Compound	Case	Functional	Remark	Result
a-SiO₂ slab with 4.1 surface OH per nm²	reaction O-H* + MoO2Cl2 → O-MoO2Cl* + HCl at a full inhibitor layer of butanoic acid (bound by nPrCOOH + OH* → C4H7O2* + H2O; 3.4 per nm²), 1.45 nm² cell	ωB97M-V//r2SCAN+rVV10	not checked against measurements; one patch of a glass that a learned potential made; the slab has a lower form	reaction energy (from the separated reactants to the adsorbed products) 0.59 eV
a-HfO₂ slab with 6.7 surface OH per nm²	reaction O-H* + Zr(NMe2)4 → O-Zr(NMe2)3* + HNMe2 (Zr(NMe2)4 = tetrakis(dimethylamido)zirconium), 1.19 nm² cell	HSE06-D3(BJ)//r2SCAN+rVV10	not checked against measurements; one patch of a glass that a learned potential made	reaction energy (from the separated reactants to the adsorbed products) -2.20 eV; reaction energy (from the separated reactants to the separated products) -1.09 eV; reaction energy (from the separated reactants to the separated products, with the surface annealed) -2.24 eV; desorption energy of the gaseous product 1.12 eV
TiN (100), bare	reaction RuO4 → RuO3* + O* at a full inhibitor layer of butanethiol (bound by BuSH → C4H9S* + ½ H2; 5.6 per nm²), less one molecule per cell,, 1.78 nm² cell	optB88-vdW//r2SCAN+rVV10	not checked against measurements; the inhibitors move aside, over an unknown barrier; the reference layer relaxed to a lower form	reaction energy (from the separated reactants to the adsorbed products) -4.62 eV
reaction AlH(N(CH3)2)* → Al(N(CH3)2)* + H* on Al-terminated γ-TiAl(110)	-	rev-vdW-DF2	this method puts whole depositions too far uphill	reaction energy (each species adsorbed separately) -0.07 eV
dissociation of adsorbed CH₃N(CH₃)CH₂C(CH₃)O into adsorbed CH₃N(CH₃)CH₂C(CH₂)O and an adsorbed H atom on Ni-terminated δ-Ni₂Si(100) (axes b < a < c)	-	RPBE//rev-vdW-DF2	not checked against measurements	reaction energy (each species adsorbed separately) 0.12 eV
bare W(110)	reaction HfCl4 → HfCl3* + Cl* at a full inhibitor layer of pyridine (bound by pyridine → C5H4N* + ½ H2; 4.7 per nm²), less one molecule per cell,, 1.48 nm² cell	r2SCAN+rVV10	not checked against measurements; the inhibitors move aside, over an unknown barrier	reaction energy (from the separated reactants to the adsorbed products) -1.41 eV
pristine Si(001)(2×1)	reaction SbH3(g) → SbH2* + H* (dissociative adsorption) at facing atoms of two dimer rows (bare Si and bare Si), 2.36 nm² cell	r2SCAN+rVV10	not checked against measurements; a state with two lone dangling bonds may have a lower, spin-polarized form	reaction energy (from the separated reactants to the product) -2.49 eV
elementary step Si₂H₆(ads) + I(ads) → SiH₃SiH₂(ads) + HI(ads) on tetragonal MoSi₂(112) with Si termination	-	r2SCAN+rVV10//rev-vdW-DF2	not checked against measurements	reaction energy (each species adsorbed separately) 0.66 eV
the reaction MoO2F* → MoO2* + F* on Mo(111)	-	optB88-vdW//rev-vdW-DF2	this method puts whole depositions too far uphill	reaction energy (each species adsorbed separately) 0.19 eV
the reaction CH3NCH2* → CH3NCH* + H* on Hf/N-terminated HfN(100)	-	optB88-vdW//rev-vdW-DF2	not checked against measurements; the program warned about an electronic state	reaction energy (each species adsorbed separately) 0.09 eV
amorphous MoO3 with 4.1 OH per nm² (a model of molybdenum's native oxide)	reaction O-[C6H11]* + MoCl5 → O-MoCl4* + [C6H11]Cl at a full inhibitor layer of 3-hexyne (bound by hexyne + H* → C6H11*; 2.7 per nm²), less one molecule per cell,, 1.46 nm² cell	HSE06-D3(BJ)//r2SCAN+rVV10	not checked against measurements; a structure isn't fully relaxed; one patch of a glass that a learned potential made	reaction energy (from the separated reactants to the adsorbed products) 0.04 eV
clean Ru(0001) surface	reaction tBuCOOH → C5H9O2* + H* (by C-H scission; tBuCOOH = pivalic acid), 1.01 nm² cell	rev-vdW-DF2//r2SCAN+rVV10	not checked against measurements	reaction energy (from the separated reactants to the adsorbed products) -0.71 eV